Computed values

beta-MoGe2 (I4/mmm) (at 3 GPa) was studied in PBEsol, where its softest optical mode frequency at q = 0 (negative if unstable) equals 200.7 1/cm.
Within PET-OMAD-S (machine-learned potential), KO$_3$Br (R3m) is found to have a softest optical mode frequency at q = 0 (negative if unstable) of 88.57 1/cm.
Within PET-OMat-S (machine-learned potential), SnSi$_4$C$_5$ (P3m1) (-3.6% biaxial strain in (0001), no Poisson relaxation) is found to have a softest optical mode frequency at q = 0 (negative if unstable) of 55.80 1/cm.
Cd2STe (P3m1) was studied in LDA, where its softest optical mode frequency at q = 0 (negative if unstable) equals 30.43 1/cm.
Within PBE, Na3As-type rubidium arsenide (biaxially strained by +2% in the (0001) plane) is found to have a softest optical mode frequency at q = 0 (negative if unstable) of 32.13 1/cm.
CdZnS$_2$ (P3m1) was studied in PBE+D3(BJ), where its softest optical mode frequency at q = 0 (negative if unstable) equals 49.03 1/cm.
Within PBEsol, TiW (Cmmm) (biaxially strained by -2% in the (001) plane) is found to have a softest optical mode frequency at q = 0 (negative if unstable) of 152.6 1/cm.
Within GFN1-xTB (tight binding), W2Mo2S7Te (P3m1) is found to have a softest optical mode frequency at q = 0 (negative if unstable) of 15.57 1/cm.
Ga$_3$AlAs$_4$ (I$\bar{4}$2m) (biaxially strained by +1.5% in the (100) plane) was studied in rev-vdW-DF2, where its softest optical mode frequency at q = 0 (negative if unstable) equals 56.78 1/cm.
cubic diamond (carbon) (biaxially strained by -1% in the (111) plane) was studied in non-SCC DFTB (tight binding), where its softest optical mode frequency at q = 0 (negative if unstable) equals 1381 1/cm.
Li$_2$NbAsO$_6$ (R3) was studied in MACE-MPA-0 (machine-learned potential), where its softest optical mode frequency at q = 0 (negative if unstable) equals 128.1 1/cm.
Mg2SnS3 (Immm) was studied in PBEsol, where its softest optical mode frequency at q = 0 (negative if unstable) equals 91.75 1/cm.